{"formula": "CaMgAgAu", "sg": "F-43m", "xc": "DFT (r2SCAN)", "unscreened plasma energy of free electrons [eV]": 6.63, "lowest plasmon [eV]": 7.41, "plasmonic quality −ε1/ε2 at 633 nm": 3.1, "sunlight absorbed by an opaque piece [%]": 16, "daylight through a 10 nm film [%]": 47, "mean interband ε2 from 800 to 2500 nm": 37}
{"formula": "Mn2ZnC", "sg": "P63/mmc", "xc": "DFT (r2SCAN)", "unscreened plasma energy of free electrons [eV]": 3.35, "least unscreened plasma energy over polarisations [eV]": 2.40, "lowest plasmon [eV]": 13.35, "sunlight absorbed by an opaque piece [%]": 45, "daylight through a 10 nm film [%]": 26, "width of hyperbolic range [eV]": 0.00}
{"formula": "LaMnGa3", "sg": "I-4m2", "xc": "DFT (r2SCAN)", "unscreened plasma energy of free electrons [eV]": 3.63, "least unscreened plasma energy over polarisations [eV]": 3.50, "lowest plasmon [eV]": 13.73, "sunlight absorbed by an opaque piece [%]": 45, "daylight through a 10 nm film [%]": 21, "width of hyperbolic range [eV]": 0.00}
{"formula": "LaPd2Al3", "sg": "Cmcm", "xc": "DFT (r2SCAN)", "unscreened plasma energy of free electrons [eV]": 3.54, "least unscreened plasma energy over polarisations [eV]": 3.23, "lowest plasmon [eV]": 13.38, "plasmonic quality −ε1/ε2 at 633 nm": 0.02, "sunlight absorbed by an opaque piece [%]": 44, "daylight through a 10 nm film [%]": 26}
{"formula": "Ca5Sn4", "sg": "C2/m", "xc": "DFT (r2SCAN)", "unscreened plasma energy of free electrons [eV]": 1.67, "least unscreened plasma energy over polarisations [eV]": 0.97, "lowest plasmon [eV]": 12.22, "sunlight absorbed by an opaque piece [%]": 55, "daylight through a 10 nm film [%]": 24, "width of hyperbolic range [eV]": 0.00}
{"formula": "Co8In", "sg": "I4/mmm", "xc": "DFT (r2SCAN)", "unscreened plasma energy of free electrons [eV]": 5.62, "least unscreened plasma energy over polarisations [eV]": 5.29, "lowest plasmon [eV]": 12.75, "plasmonic quality −ε1/ε2 at 633 nm": 0.54, "sunlight absorbed by an opaque piece [%]": 30, "daylight through a 10 nm film [%]": 21}
{"formula": "BaSc2P2", "sg": "I4/mmm", "xc": "r2SCAN+rVV10", "unscreened plasma energy of free electrons [eV]": 1.58, "least unscreened plasma energy over polarisations [eV]": 0.96, "lowest plasmon [eV]": 13.33, "sunlight absorbed by an opaque piece [%]": 67, "daylight through a 10 nm film [%]": 57, "width of hyperbolic range [eV]": 0.00}
{"formula": "MnCrN2", "sg": "P6_3/mmc", "xc": "DFT (r2SCAN)", "unscreened plasma energy of free electrons [eV]": 2.33, "lowest plasmon [eV]": 11.48, "sunlight absorbed by an opaque piece [%]": 52, "daylight through a 10 nm film [%]": 29, "mean interband ε2 from 800 to 2500 nm": 26}
{"formula": "SrLa2Ag2", "sg": "Cmcm", "xc": "DFT (r2SCAN)", "unscreened plasma energy of free electrons [eV]": 2.79, "least unscreened plasma energy over polarisations [eV]": 1.96, "lowest plasmon [eV]": 10.43, "plasmonic quality −ε1/ε2 at 633 nm": 0.68, "sunlight absorbed by an opaque piece [%]": 38, "daylight through a 10 nm film [%]": 40}
{"formula": "NiSnTe", "sg": "Pmn21", "xc": "DFT (r2SCAN)", "unscreened plasma energy of free electrons [eV]": 3.20, "least unscreened plasma energy over polarisations [eV]": 2.84, "lowest plasmon [eV]": 16.81, "sunlight absorbed by an opaque piece [%]": 43, "daylight through a 10 nm film [%]": 16, "width of hyperbolic range [eV]": 0.00}
{"formula": "ScCoB4", "sg": "Pbam", "xc": "DFT (r2SCAN)", "unscreened plasma energy of free electrons [eV]": 2.80, "least unscreened plasma energy over polarisations [eV]": 2.64, "lowest plasmon [eV]": 22.55, "sunlight absorbed by an opaque piece [%]": 51, "daylight through a 10 nm film [%]": 30, "width of hyperbolic range [eV]": 0.00}
{"formula": "BaPdCuSi", "sg": "R3m", "xc": "DFT (r2SCAN)", "unscreened plasma energy of free electrons [eV]": 5.04, "least unscreened plasma energy over polarisations [eV]": 1.34, "lowest plasmon [eV]": 10.92, "plasmonic quality −ε1/ε2 at 633 nm": 0.27, "sunlight absorbed by an opaque piece [%]": 41, "daylight through a 10 nm film [%]": 42}
{"formula": "HfRhIrPt", "sg": "Pmmm", "xc": "DFT (r2SCAN)", "unscreened plasma energy of free electrons [eV]": 5.47, "least unscreened plasma energy over polarisations [eV]": 5.24, "lowest plasmon [eV]": 13.67, "sunlight absorbed by an opaque piece [%]": 43, "daylight through a 10 nm film [%]": 27, "width of hyperbolic range [eV]": 0.00}
{"formula": "NbNi4Ge2", "sg": "P4_2/mnm", "xc": "DFT (r2SCAN)", "unscreened plasma energy of free electrons [eV]": 2.73, "least unscreened plasma energy over polarisations [eV]": 2.51, "lowest plasmon [eV]": 18.91, "plasmonic quality −ε1/ε2 at 633 nm": 0.12, "sunlight absorbed by an opaque piece [%]": 40, "daylight through a 10 nm film [%]": 26}
{"formula": "SrBi3", "sg": "Immm", "xc": "r2SCAN+rVV10", "unscreened plasma energy of free electrons [eV]": 5.32, "least unscreened plasma energy over polarisations [eV]": 3.26, "lowest plasmon [eV]": 13.11, "plasmonic quality −ε1/ε2 at 633 nm": 0.44, "sunlight absorbed by an opaque piece [%]": 33, "daylight through a 10 nm film [%]": 21}
{"formula": "MgPdAl", "sg": "Pbcm", "xc": "DFT (r2SCAN)", "unscreened plasma energy of free electrons [eV]": 5.02, "least unscreened plasma energy over polarisations [eV]": 3.77, "lowest plasmon [eV]": 15.60, "plasmonic quality −ε1/ε2 at 633 nm": 0.62, "sunlight absorbed by an opaque piece [%]": 31, "daylight through a 10 nm film [%]": 28}
{"formula": "In5Ga2Sn4", "sg": "P2/m", "xc": "DFT (r2SCAN)", "unscreened plasma energy of free electrons [eV]": 6.66, "least unscreened plasma energy over polarisations [eV]": 5.79, "lowest plasmon [eV]": 12.15, "plasmonic quality −ε1/ε2 at 633 nm": 2.1, "sunlight absorbed by an opaque piece [%]": 11, "daylight through a 10 nm film [%]": 11}
{"formula": "Zr2Ir4GaSi3", "sg": "P-4m2", "xc": "DFT (r2SCAN)", "unscreened plasma energy of free electrons [eV]": 3.86, "least unscreened plasma energy over polarisations [eV]": 2.55, "lowest plasmon [eV]": 20.83, "sunlight absorbed by an opaque piece [%]": 48, "daylight through a 10 nm film [%]": 25, "width of hyperbolic range [eV]": 0.00}
{"formula": "Hf5NbRh4", "sg": "P4/mmm", "xc": "DFT (r2SCAN)", "unscreened plasma energy of free electrons [eV]": 4.65, "least unscreened plasma energy over polarisations [eV]": 2.19, "lowest plasmon [eV]": 12.61, "plasmonic quality −ε1/ε2 at 633 nm": 0.38, "sunlight absorbed by an opaque piece [%]": 38, "daylight through a 10 nm film [%]": 34}
{"formula": "Sc5Rh6Al", "sg": "Immm", "xc": "DFT (r2SCAN)", "unscreened plasma energy of free electrons [eV]": 3.38, "least unscreened plasma energy over polarisations [eV]": 3.26, "lowest plasmon [eV]": 12.33, "plasmonic quality −ε1/ε2 at 633 nm": 0.41, "sunlight absorbed by an opaque piece [%]": 42, "daylight through a 10 nm film [%]": 41}
{"formula": "FeCoAl2", "sg": "Pmma", "xc": "DFT (r2SCAN)", "unscreened plasma energy of free electrons [eV]": 3.85, "least unscreened plasma energy over polarisations [eV]": 3.13, "sunlight absorbed by an opaque piece [%]": 47, "daylight through a 10 nm film [%]": 28, "mean interband ε2 from 800 to 2500 nm": 26}
{"formula": "La3AgAl2", "sg": "P4/mmm", "xc": "DFT (r2SCAN)", "unscreened plasma energy of free electrons [eV]": 3.30, "lowest plasmon [eV]": 11.63, "plasmonic quality −ε1/ε2 at 633 nm": 0.42, "sunlight absorbed by an opaque piece [%]": 39, "daylight through a 10 nm film [%]": 22, "width of hyperbolic range [eV]": 0.00}
{"formula": "V2FeRh3", "sg": "Cmmm", "xc": "DFT (r2SCAN)", "unscreened plasma energy of free electrons [eV]": 4.92, "least unscreened plasma energy over polarisations [eV]": 4.55, "lowest plasmon [eV]": 10.27, "plasmonic quality −ε1/ε2 at 633 nm": 0.06, "sunlight absorbed by an opaque piece [%]": 34, "daylight through a 10 nm film [%]": 10}
{"formula": "NbW3Mo8", "sg": "Cmmm", "xc": "DFT (r2SCAN)", "unscreened plasma energy of free electrons [eV]": 7.50, "least unscreened plasma energy over polarisations [eV]": 7.27, "lowest plasmon [eV]": 10.98, "plasmonic quality −ε1/ε2 at 633 nm": 0.01, "sunlight absorbed by an opaque piece [%]": 35, "daylight through a 10 nm film [%]": 15}
{"formula": "Ca3LaY2Te6", "sg": "C2/m", "xc": "r2SCAN+rVV10", "unscreened plasma energy of free electrons [eV]": 3.78, "least unscreened plasma energy over polarisations [eV]": 3.10, "lowest plasmon [eV]": 1.58, "width of clear window above plasmon [eV]": 0.00, "sunlight absorbed by an opaque piece [%]": 64, "daylight through a 10 nm film [%]": 81}
{"formula": "ErAu", "sg": "Pm-3m", "xc": "DFT (r2SCAN)", "unscreened plasma energy of free electrons [eV]": 5.79, "lowest plasmon [eV]": 11.70, "plasmonic quality −ε1/ε2 at 633 nm": 1.1, "sunlight absorbed by an opaque piece [%]": 35, "daylight through a 10 nm film [%]": 55, "mean interband ε2 from 800 to 2500 nm": 30}
{"formula": "Zr10Ge7", "sg": "P-31m", "xc": "DFT (r2SCAN)", "unscreened plasma energy of free electrons [eV]": 2.47, "least unscreened plasma energy over polarisations [eV]": 1.77, "lowest plasmon [eV]": 17.78, "sunlight absorbed by an opaque piece [%]": 49, "daylight through a 10 nm film [%]": 27, "width of hyperbolic range [eV]": 0.00}
{"formula": "Hf6CoPt2", "sg": "Amm2", "xc": "DFT (r2SCAN)", "unscreened plasma energy of free electrons [eV]": 2.54, "least unscreened plasma energy over polarisations [eV]": 1.55, "lowest plasmon [eV]": 15.30, "plasmonic quality −ε1/ε2 at 633 nm": 0.08, "sunlight absorbed by an opaque piece [%]": 41, "daylight through a 10 nm film [%]": 25}
{"formula": "TlCuSbSe3", "sg": "P2_1/m", "xc": "r2SCAN+rVV10", "unscreened plasma energy of free electrons [eV]": 2.15, "least unscreened plasma energy over polarisations [eV]": 1.27, "lowest plasmon [eV]": 15.18, "sunlight absorbed by an opaque piece [%]": 61, "daylight through a 10 nm film [%]": 33, "width of hyperbolic range [eV]": 0.00}
{"formula": "CsCl-type ThSb", "xc": "r2SCAN+rVV10", "unscreened plasma energy of free electrons [eV]": 3.63, "lowest plasmon [eV]": 8.47, "sunlight absorbed by an opaque piece [%]": 51, "daylight through a 10 nm film [%]": 19, "mean interband ε2 from 800 to 2500 nm": 16}
{"formula": "YMg2ZnSn2", "sg": "Pmc2_1", "xc": "DFT (r2SCAN)", "unscreened plasma energy of free electrons [eV]": 3.21, "least unscreened plasma energy over polarisations [eV]": 2.62, "lowest plasmon [eV]": 13.20, "sunlight absorbed by an opaque piece [%]": 42, "daylight through a 10 nm film [%]": 15, "width of hyperbolic range [eV]": 0.00}
{"formula": "YMn2Ga2C", "sg": "P4/mmm", "xc": "DFT (r2SCAN)", "unscreened plasma energy of free electrons [eV]": 3.08, "least unscreened plasma energy over polarisations [eV]": 3.02, "lowest plasmon [eV]": 15.22, "sunlight absorbed by an opaque piece [%]": 46, "daylight through a 10 nm film [%]": 24, "width of hyperbolic range [eV]": 0.00}